bilayer with HfSeS on top of WS₂
functional: HSE06 with r2SCAN's spin-orbit shift
calculated lower sheet's gap: 2.044 eV
calculated upper sheet's gap: 1.411 eV

cubic CuI(100) grown on chalcopyrite MgGeAs₂(001)
functional: HSE06 hybrid DFT
remark: not checked against measurements
valence offset (film less substrate): 0.68 eV
conduction offset (film less substrate): 1.70 eV

Fm-3m Li2Te(110) on I41/a HfGeO4(112)
functional: r2SCAN+rVV10
work of separation: 1.03 J/m²
shortest distance across: 1.81 Å
interface dipole: -1.44 eV

cubic LuRh₂(110) grown on orthorhombic GdAlO₃(100)
functional: r2SCAN+rVV10
remark: this method failed a lab check: work of separation
work of separation: 2.18 J/m²

P63/mmc Ti2AlC(0001) on R-3c Ga2O3(01-12)
functional: r2SCAN+rVV10
shortest distance across: 1.97 Å
interface dipole: 1.07 eV

film of trigonal Ag₂F(101̄0) on rhombohedral InGaZnO₄(112̄0)
functional: r2SCAN+rVV10 with HSE06 band edges
remark: this method failed a lab check: a barrier's change between two metals on one substrate
electron barrier: 0.52 eV
hole barrier: 2.46 eV

orthorhombic LaScO₃(100) grown on bcc W(110)
functional: r2SCAN+rVV10
remark: carriers leaked into the film; this method missed its lab check
electronic permittivity of the film along the normal: 4.65

YScO3/SrSnO3 on KNbO3(001)
functional: a dielectric-dependent hybrid with spin–orbit coupling
remark: this method failed a lab check: barrier for electrons
electron barrier from the first layer into the second: -2.788 eV